DFT results

In the lab, bulk As2Se3 (phase not stated) shows a smallest direct gap of 2.0 eV (single crystal, 300 K, optical absorption). HSE06@PBE predicts that a sheet of As2Se3 (C2/m) (1 layer) has a theoretical smallest direct gap of 1.400 eV. PBE0@PBE gives the (100) monoclinic BrPbS2Sb surface (C2/m, #12) (6.8 Å slab) a theoretical smallest direct gap of 2.087 eV. HSE06@PBE gives the (100) surface of Mg4ZnS5 (C2/m) (5.3 Å film) a theoretical smallest direct gap of 2.567 eV. PBE gives tetragonal strontium zirconium titanium oxide Sr2ZrTiO6 (I4/m, #87) a theoretical smallest direct gap of 2.737 eV.